Calculated properties

- alpha-aluminum oxide, native O interstitial (O<sub>i</sub>), charge +1, spin 1/2, about C1 symmetry, nucleus: O with 4 Al at 1.87 to 1.99 Å, 2.34 Å from the atom with the most spin: hybrid DFT (HSE06) p-projected spin magnetization within the atom's PAW sphere 0.032 electrons
- α-quartz silicon dioxide, F in an interstitial position next to an Al atom occupying a Si lattice site (F<sub>i</sub>–Al<sub>Si</sub>), charge +1, spin 1/2, about C1 symmetry, nucleus: O with 1 Si at 1.62 Å and 1 Al at 1.69 Å, 2.63 Å from the atom with the most spin: hybrid DFT (HSE06) (remark: a lower, rearranged state exists; HSE06, which gave the structure, may spread the hole too far) p-projected spin magnetization within the atom's PAW sphere 0.244 electrons
- baddeleyite-type hafnia, O-site vacancy next to an In atom occupying a Hf lattice site (V<sub>O</sub>–In<sub>Hf</sub>), charge 0, spin 1/2, on the O site with 3 Hf at a mean 2.08 Å, about C1 symmetry, nucleus: O with 2 Hf at 1.99 to 2.03 Å and 1 In at 2.21 Å, 2.21 Å from the atom with the most spin: hybrid DFT (HSE06) (remark: this charge is never the stable one) p-projected spin magnetization within the atom's PAW sphere 0.061 electrons
- HfZrO4 in Pc, Ga on Hf's site, polar orthorhombic phase, Hf and Zr in alternate (001) planes, charge -2, spin 1/2, about C1 symmetry, nucleus: O with 1 Hf at 2.01 Å, 1 Zr at 2.10 Å and 1 Ga at 2.12 Å, 2.12 Å from the atom with the most spin: hybrid DFT (HSE06) (remark: this charge is never the stable one) p-projected spin magnetization within the atom's PAW sphere 0.028 electrons